DFT results

formula	theory	remark	result
the aqueous equilibrium [NiF3(H2O)3]⁻ ⇌ [NiF3(OH)(H2O)2]²⁻ + H⁺	LC-ωPBE-D3(BJ)/SMD//B3LYP-D4 with no outer waters and a literature proton hydration energy	the same calculation in ωB97M-V/SMD missed its lab check; the method's mean absolute error on like measurements is 4.1 log units; a species may have a lower form	ionisation constant pKa at 25 °C 18.2
aqueous equilibrium [La(NH3)(H2O)7]³⁺ + H2O ⇌ [La(NH3)(OH)(H2O)7]²⁺ + H⁺	LC-ωPBE-D3(BJ)/SMD//B3LYP-D4 with no outer waters and a literature proton hydration energy	the same calculation in ωB97M-V/SMD missed its lab check; the method's mean absolute error on like measurements is 4.1 log units	ionisation constant pKa at 25 °C 14.9
the aqueous equilibrium [NiCl(H2O)5]⁺ ⇌ [NiCl(OH)(H2O)4] + H⁺	PBE0-D3(BJ)/SMD//B3LYP-D4 with 12 explicit outer waters	the same calculation in ωB97M-V/SMD missed its lab check; the method's mean absolute error on like measurements is 2.2 log units	ionisation constant pKa at 25 °C 6.4
reaction [Ge(OH)4] + H2O ⇌ [Ge(OH)5]⁻ + H⁺ in aqueous solution	ωB97M-V/SMD//B3LYP-D4 with no outer waters and a literature proton hydration energy	this method missed its lab check; the method's mean absolute error on like measurements is 4.1 log units	ionisation constant pKa at 25 °C 10.1; standard Gibbs energy of reaction (ΔrG°) at 25 °C 57.8 kJ/mol